First-principles data

rhombohedral LaCuO3, Ca(La) defect, 1 of 8 replaced
functional: DFT-PBEsol
electronic density of states near the Fermi level (within about 0.4 eV): 0.250 states/eV per atom

In2AlTe4 (No. 121), Bi(In) defect, 1 of 8 replaced
functional: r2SCAN-L
electronic density of states near the Fermi level (within about 0.4 eV): 0.248 states/eV per atom

TaIr7 (No. 225), C(i)⁰ defect, 32-atom supercell
functional: AM05
electronic density of states near the Fermi level (within about 0.4 eV): 0.715 states/eV per atom

hafnium dodecaboride (No. 225)
functional: MS-B86bl
electronic density of states near the Fermi level (within about 0.4 eV): 0.095 states/eV per atom

Ba2LiOsO6 (Fm-3m)
functional: SCAN
electronic density of states near the Fermi level (within about 0.4 eV): 0.537 states/eV per atom

δ′-dititanium nitride (No. 141), Ag(Ti) defect, 1 of 20 replaced
functional: r2SCAN+rVV10+SOC
electronic density of states near the Fermi level (within about 0.4 eV): 0.510 states/eV per atom

FeCo6P4 (No. 187), Pt(Co) defect (4-fold site), 1 of 18 replaced
functional: DFT-r2SCAN
remark: not the ground state; doubtful: the cells may be in different spin or electronic states, so their differences needn't come from the stated change
electronic density of states near the Fermi level (within about 0.4 eV): 0.505 states/eV per atom
near-E_F spin polarization: -28.56 %
total spin magnetic moment of the cell: 11.01 μB
maximum spin magnetic moment on a single atom: 3.030 μB

TiRhP (P31m)
functional: DFT-HSE06
electronic density of states near the Fermi level (within about 0.4 eV): 0.404 states/eV per atom

NbMn8Ru3 (P3m1)
functional: DFT-HSE06
electronic density of states near the Fermi level (within about 0.4 eV): 0.725 states/eV per atom

Ta2Te3, Cl(Te) defect (site 2 of 3) in a sheet, 1 of 18 replaced
functional: DFT-r2SCAN
electronic density of states near the Fermi level (within about 0.4 eV): 0.376 states/eV per atom

Ru17PbB18 (R3m)
functional: DFT (LDA)
electronic density of states near the Fermi level (within about 0.4 eV): 0.338 states/eV per atom

PuRuB4 (No. 65), Hf(Pu) defect, 1 of 4 replaced
functional: HISS
remark: not the ground state
electronic density of states near the Fermi level (within about 0.4 eV): 0.126 states/eV per atom
near-E_F spin polarization: -8.09 %
total spin magnetic moment of the cell: 14.78 μB
maximum spin magnetic moment on a single atom: 4.424 μB

YSc4 (No. 139), V(Y)⁰ defect, 25-atom supercell
functional: DFT-PBEsol
electronic density of states near the Fermi level (within about 0.4 eV): 1.800 states/eV per atom

Hf4Zn5GaAl6 (No. 8), pair in the close arrangement
functional: DFT-HSE06
remark: doubtful: the average over energy may be far from the value at the Fermi level itself, and can even change the other way
electronic density of states near the Fermi level (within about 0.4 eV): 0.230 states/eV per atom

ordered Sn0.25Si0.75 (No. 156)
functional: r2SCAN+SOC
electronic density of states near the Fermi level (within about 0.4 eV): 0.070 states/eV per atom

ordered PdIn0.75Al0.25 (No. 146), V(Al)⁰ defect, 32-atom supercell
functional: vdW-DF-cx
electronic density of states near the Fermi level (within about 0.4 eV): 0.380 states/eV per atom